[DD-r2SCAN] beta-Si₃N₄ (P6₃/m), Ag interstitial defect, total spin moment of 1 μB in the 0 charge state and 0 μB in the -1 charge state: configuration-coordinate difference ΔQ between the q = 0 and q = -1 equilibrium geometries = 2.13 amu^½ Å, largest single-atom relaxation between charge states 0 and -1 = 0.26 Å
[r2SCAN] monoclinic HfO₂, Fe replacing Hf, total spin moment of 5 μB in the +1 charge state and 4 μB in the 0 charge state (remark: the spin is unsure; one charge would lose its carrier to a band): configuration-coordinate difference ΔQ between the q = +1 and q = 0 equilibrium geometries = 2.58 amu^½ Å, largest single-atom relaxation between charge states +1 and 0 = 0.16 Å
[DD-r2SCAN] Si, lattice vacancy adjacent to a F interstitial defect, total spin moment of 1 μB in the 0 charge state and 2 μB in the -1 charge state (remark: the spin is unsure): configuration-coordinate difference ΔQ between the q = 0 and q = -1 equilibrium geometries = 2.82 amu^½ Å, largest single-atom relaxation between charge states 0 and -1 = 0.24 Å
[r2SCAN] α-quartz SiO₂, Si self-interstitial, spin magnetic moments of 0 and 1 μB in charge states +2 and +1, respectively, metastable in charge state +2: configuration-coordinate difference ΔQ between the q = +2 and q = +1 equilibrium geometries = 7.59 amu^½ Å, largest single-atom relaxation between charge states +2 and +1 = 0.80 Å